DFT (LDA) run on tetragonal PdMn in P4/mmm, +2% biaxial strain parallel to (001) (remark: not the ground state) finished: density of states within about 0.2 eV of the Fermi energy = 0.678 states/eV per atom, Fermi-surface average of vF = 4.570 10⁵ m/s, spin polarisation in the vicinity of the Fermi level = -53.01 %, largest single-site spin moment (m_max) = 3.648 μ_B, average in-plane stress (σxx + σyy)/2 (tensile > 0) = 1.829 GPa [experiment: unstrained PdMn (CuAuI type, P4/mmm): ordered moment 4.4 μB (for Mn, 298 K, neutron diffraction)]
DFT (LDA) run on rhombohedral Cu4Pt3 in R3m, under 6 GPa pressure finished: density of states within about 0.2 eV of the Fermi energy = 0.488 states/eV per atom
DFT (LDA) run on orthorhombic Ni5PtFeMn in Amm2 finished: density of states within about 0.2 eV of the Fermi energy = 0.859 states/eV per atom, spin polarisation in the vicinity of the Fermi level = -22.48 %, largest single-site spin moment (m_max) = 3.205 μ_B
DFT-r2SCAN run on tetragonal CoCrTa2 in P4/mmm finished: density of states within about 0.2 eV of the Fermi energy = 0.750 states/eV per atom, Fermi-surface average of vF = 3.231 10⁵ m/s, modulus of rigidity (Hill average) = 76.94 GPa, aggregate Young's modulus Y (VRH) = 208.4 GPa, elastic modulus C11 = 389.2 GPa, elastic modulus C12 = 185.4 GPa
DFT-r2SCAN run on Zr4SnC2Sb in P-6m2, at 6 GPa finished: density of states within about 0.2 eV of the Fermi energy = 0.450 states/eV per atom
r2SCAN+rVV10 run on monoclinic MnCrSe4 in C2/m finished: density of states within about 0.2 eV of the Fermi energy = 0.326 states/eV per atom, spin polarisation in the vicinity of the Fermi level = 48.76 %, modulus of rigidity (Hill average) = 20.92 GPa, aggregate Young's modulus Y (VRH) = 54.17 GPa, largest single-site spin moment (m_max) = 3.352 μ_B, polycrystalline Poisson's ratio ν (Hill average) = 0.294
optPBE-vdW run on hexagonal AgLiSi2 in P-6m2 finished: density of states within about 0.2 eV of the Fermi energy = 0.217 states/eV per atom, Fermi-surface average of vF = 2.670 10⁵ m/s, elastic modulus C11 = 11.18 GPa, elastic modulus C12 = 8.33 GPa, elastic modulus C13 = 0.62 GPa, elastic modulus C33 = 179.6 GPa
DFT-PBEsol run on BaCd4GeSi2 in P4/mmm finished: density of states within about 0.2 eV of the Fermi energy = 0.258 states/eV per atom, modulus of rigidity (Hill average) = 27.22 GPa, aggregate Young's modulus Y (VRH) = 70.77 GPa, elastic modulus C11 = 88.39 GPa, elastic modulus C12 = 38.78 GPa, elastic modulus C13 = 47.35 GPa
v2-sregTM run on tetragonal CuAu4Ba2Ge3 in P-4m2 finished: density of states within about 0.2 eV of the Fermi energy = 0.412 states/eV per atom
DFT-PBEsol run on SrPdCuZn in R3m finished: density of states within about 0.2 eV of the Fermi energy = 0.416 states/eV per atom, Fermi-surface average of vF = 6.500 10⁵ m/s
vdW-DF-cx run on trigonal Ru2PtCoSi5 in P3m1 finished: density of states within about 0.2 eV of the Fermi energy = 0.434 states/eV per atom
r2SCAN+SOC run on CaYLi2Ga2 in P-3m1 finished: density of states within about 0.2 eV of the Fermi energy = 0.613 states/eV per atom
r2SCAN-L run on hexagonal Sc4AlC2Pb in P-6m2 finished: density of states within about 0.2 eV of the Fermi energy = 0.303 states/eV per atom
DFT-r2SCAN run on MgCu4Sn in F-43m, -2.25% uniaxial strain along [001], other dimensions held finished: density of states within about 0.2 eV of the Fermi energy = 0.139 states/eV per atom, energy difference ΔE with respect to the unstrained lattice = 4.797 meV per atom, longitudinal stress in uniaxial tension (+) or compression (−) = -4.580 GPa
DFT (LDA) run on rhombohedral Au3AsS3Te in R3m, using the Ag3AsS3Te cell parameters finished: density of states within about 0.2 eV of the Fermi energy = 0.462 states/eV per atom
DFT (LDA) run on cubic MoSrSe3 in Pm-3m finished: density of states within about 0.2 eV of the Fermi energy = 0.742 states/eV per atom
r2SCAN+D3(BJ)-ATM run on Zr2TaC2 in C2/c finished: density of states within about 0.2 eV of the Fermi energy = 0.355 states/eV per atom
DFT-PBEsol run on hexagonal GaMo4GeC2 in P-6m2, -1.5% strain applied along the [0001] axis finished: density of states within about 0.2 eV of the Fermi energy = 0.520 states/eV per atom, energy difference ΔE with respect to the unstrained lattice = 1.845 meV per atom, longitudinal stress in uniaxial tension (+) or compression (−) = -3.023 GPa
DFT-r2SCAN run on tetragonal AmO2 in I41/amd (remark: doubtful) finished: density of states within about 0.2 eV of the Fermi energy = 0.393 states/eV per atom, spin polarisation in the vicinity of the Fermi level = 100 %
DFT (LDA) run on FeCo3B4 in Pmm2 finished: density of states within about 0.2 eV of the Fermi energy = 0.453 states/eV per atom, spin polarisation in the vicinity of the Fermi level = 0.84 %, largest single-site spin moment (m_max) = 0.449 μ_B
SCAN+rVV10 run on tetragonal PdRhV2 in P4/mmm finished: density of states within about 0.2 eV of the Fermi energy = 0.874 states/eV per atom, Fermi-surface average of vF = 3.924 10⁵ m/s
DFT (LDA) run on orthorhombic Ce2N2Cl5 in Cmmm finished: density of states within about 0.2 eV of the Fermi energy = 1.253 states/eV per atom
DFT-r2SCAN run on B2 RuGa in Pm-3m, -0.75% biaxial strain in the (001) plane finished: density of states within about 0.2 eV of the Fermi energy = 0.831 states/eV per atom, Fermi-surface average of vF = 5.106 10⁵ m/s, energy difference ΔE with respect to the unstrained lattice = 1.684 meV per atom, average in-plane stress (σxx + σyy)/2 (tensile > 0) = -2.457 GPa
mTASK run on trigonal Sc2YS3 in P-3m1, [11-20] axis strained by -3%, remaining dimensions unchanged finished: density of states within about 0.2 eV of the Fermi energy = 0.416 states/eV per atom
DFT-r2SCAN run on monoclinic Cu5AgNi2 in C2/m, +2% biaxial strain parallel to (010) finished: density of states within about 0.2 eV of the Fermi energy = 0.472 states/eV per atom, spin polarisation in the vicinity of the Fermi level = -26.76 %, largest single-site spin moment (m_max) = 0.465 μ_B
vdW-DF-C09 run on trigonal Al2Ir3Mn in P-3m1, under 15 GPa pressure finished: density of states within about 0.2 eV of the Fermi energy = 0.331 states/eV per atom, spin polarisation in the vicinity of the Fermi level = 96.06 %, largest single-site spin moment (m_max) = 3.356 μ_B
HISS run on Sc2CoPb in P4/mmm (remark: doubtful) finished: density of states within about 0.2 eV of the Fermi energy = 0.448 states/eV per atom, largest single-site spin moment (m_max) = 1.681 μ_B
DFT (LDA) run on Heusler AlCu2Ti, +2.4% biaxial strain parallel to (111) finished: density of states within about 0.2 eV of the Fermi energy = 0.458 states/eV per atom, Fermi-surface average of vF = 4.648 10⁵ m/s
DFT (LDA) run on Hf2W2N3 in Imm2 finished: density of states within about 0.2 eV of the Fermi energy = 0.496 states/eV per atom
DFT (LDA) run on HfIr5Al4 in P4/mmm finished: density of states within about 0.2 eV of the Fermi energy = 0.230 states/eV per atom
DFT-HSE06 run on tetragonal AgNi3Al4 in P-4m2, +0.8% strain applied along the [001] axis finished: density of states within about 0.2 eV of the Fermi energy = 0.228 states/eV per atom
DFT-r2SCAN run on tetragonal In3Ir4Fe in P4/mmm finished: density of states within about 0.2 eV of the Fermi energy = 0.359 states/eV per atom, spin polarisation in the vicinity of the Fermi level = -29.62 %, largest single-site spin moment (m_max) = 3.515 μ_B, orbital moment of the most magnetic element = 0.102 μ_B